DFT results

- vacancy-ordered double perovskite ZrCs₂Br₆ (Fm3̄m): GGA-PBEsol mean atomic volume 35.0 Å³ per atom
- Ca₂SrAs₂ (P3̄m1), biaxially strained by -1.2% in the (0001) plane: r2SCAN+D3(BJ)-ATM mean atomic volume 29.8 Å³ per atom
- RbCsHOCl (P1), biaxially strained by -0.75% in the (001) plane: GAM mean atomic volume 28.3 Å³ per atom
- Al₂GaN₃ (Immm), under an applied pressure of 6 GPa: GGA-PBEsol mean atomic volume 8.5 Å³ per atom